Calculated properties

YAuGa6 (P4/mmm); DFT (r2SCAN); B_0: 85 GPa
ScHfZrN₃ (P3m1, trigonal); DFT (r2SCAN); modulus of rigidity: 175 GPa; Young's modulus (Y): 425 GPa
TiF₄ (I4/mmm, tetragonal), without spin polarization; r²SCAN+U+rVV10; E_f: -3.54 eV atom⁻¹; vs observed: TiF4 (Pnma): formation enthalpy = -1649 kJ/mol (298 K, fluorine bomb calorimetry)
Tl₂TiO₃ (Pnma, orthorhombic); r²SCAN+U; volume: 18.7 Å^3/atom
MgZnO₂ (Pna2₁, orthorhombic); DFT (r2SCAN); BTE-calculated LTC along the a axis at room temperature using r2SCAN: 23.78 W/mK; b-axis lattice thermal conductivity at room temperature from the Boltzmann transport equation with r2SCAN: 24.20 W/mK; κ_ph ∥ c (300 K, BTE, r2SCAN): 28.24 W/mK; Λ_50 at room temperature (phonon BTE, r2SCAN): 159.8 nm; direction-averaged phonon thermal conductivity of the isotopically pure crystal at room temperature from the Boltzmann transport equation with r2SCAN: 26.87 W/mK; four-phonon contribution to the total scattering rate of heat-carrying phonons at room temperature (BTE, r2SCAN): 5.5 %
NaBeP (P6̄m2, hexagonal); r²SCAN+rVV10; B_0: 56 GPa
La5Sn3O (I4/mcm); r²SCAN+rVV10; ρ: 6.49 g cm⁻³; signed distance to the hull of all other phases (positive above): -17 meV atom⁻¹; cohesive energy: 5.27 eV atom⁻¹; DOS at E_F: 0.49 per eV per atom
K₂Na₉LiAl₂As₆ (P1, triclinic); DFT (r2SCAN); B_0: 25 GPa
HoMg₂S₃ (P3̄m1, trigonal); r²SCAN+rVV10; variation of reflectance R with polarisation at 1550 nm: 80 points
HgBS (R3̄m, rhombohedral); r²SCAN+rVV10; magnetic moment per atom: 0.00 μB/atom
Li₂PdAg (Fm3̄m, cubic), (311)-oriented surface; DFT (r2SCAN); γ_surf: 0.97 J/m2
pilsenite (Bi₄Te₃); r²SCAN+D4; B_0: 34 GPa
Re₂Mn₃Be (Cmcm, orthorhombic); DFT (r2SCAN); ρ: 12.60 g cm⁻³; signed distance to the hull of all other phases (positive above): 149 meV atom⁻¹; cohesive energy: 4.76 eV atom⁻¹; DOS at E_F: 0.84 per eV per atom
Rh₄NbV₃O₁₆ (P1, triclinic); r²SCAN+U with the gap of HSE06, with independent particles; k_film(365 nm): 1.59; index of refraction of the film at 365 nm: 2.74
Cu₃HfTa₃O₁₁ (R3̄c, rhombohedral); r²SCAN+U; ρ: 8.44 g cm⁻³; signed distance to the hull of all other phases (positive above): 25 meV atom⁻¹
CuHfZr₃Ta₃O₁₆ (P1, triclinic); DFT (r2SCAN); B_0: 195 GPa